DFT results

ZnZr3C2 in P6_3/mmc was studied in PBEsol, where its density of states within about 0.4 eV of the Fermi level equals 0.539 states/eV per atom.
Within PBEsol, V6MnCo in Cmmm (5 GPa) is found to have a density of states within about 0.4 eV of the Fermi level of 0.837 states/eV per atom.
Within MS-PBEl, In2BiS4 in Imma (under uniaxial strain of +4.5% in the [010] direction, other dimensions fixed) (remark: doubtful: the average over energy may be far from the value at the Fermi level itself, and can even change the other way) is found to have a density of states within about 0.4 eV of the Fermi level of 0.249 states/eV per atom.
Within PBEsol, Ta4MoRuC2N4 in Cm (+1.5% biaxial strain in (001), no Poisson relaxation) is found to have a density of states within about 0.4 eV of the Fermi level of 0.446 states/eV per atom, an energy relative to the unstrained cell of 9.380 meV/atom and a mean in-plane stress, positive in tension of 8.811 GPa.
Zr6CN4O in C2 was studied in PBEsol, where its density of states within about 0.4 eV of the Fermi level equals 0.308 states/eV per atom.
Within HSE06, HfZr3Se6Te2 in P3m1 (4.5 GPa) is found to have a density of states within about 0.4 eV of the Fermi level of 0.141 states/eV per atom.
Sc3Hf2TaRu6 in Cmmm was studied in optB88-vdW, where its density of states within about 0.4 eV of the Fermi level equals 0.357 states/eV per atom.
SrCu2S4 in I4_1/a was studied in r²SCAN, where its density of states within about 0.4 eV of the Fermi level equals 0.296 states/eV per atom.
Within LDA, TiMoSe2Te2 in C2/m is found to have a density of states within about 0.4 eV of the Fermi level of 0.711 states/eV per atom.
Zr2ScFe2Cu in I4mm was studied in PBEsol, where its density of states within about 0.4 eV of the Fermi level equals 0.740 states/eV per atom.
Within MS-B86bl, HfTi2PdNi3Sb4 in Pm is found to have a density of states within about 0.4 eV of the Fermi level of 0.452 states/eV per atom.
Ni3Ag6In2 in C2/m was studied in AM05, where its density of states within about 0.4 eV of the Fermi level equals 0.574 states/eV per atom.
Ru2VO6 in P4_2/mnm was studied in HSE06, where its density of states within about 0.4 eV of the Fermi level equals 0.259 states/eV per atom, its shear modulus (Hill average) equals 108.5 GPa, its Young's modulus (Hill average) equals 290.0 GPa, its elastic constant C11 equals 371.8 GPa, its elastic constant C12 equals 269.2 GPa and its elastic constant C13 equals 258.3 GPa.
Within HSE06, BaSrPd2Rh4In8 in P2/m is found to have a density of states within about 0.4 eV of the Fermi level of 0.405 states/eV per atom.
Ca3Nb2TiO9 in P-3m1 was studied in optB86b-vdW, where its density of states within about 0.4 eV of the Fermi level equals 0.219 states/eV per atom.
Within PBEsol, NbFeIrNi in Pmmm (120° spiral magnetic order) is found to have a density of states within about 0.4 eV of the Fermi level of 0.777 states/eV per atom, a largest spin moment on one atom of 1.431 μB and an energy relative to the parallel start of 56.43 meV per Fe atom.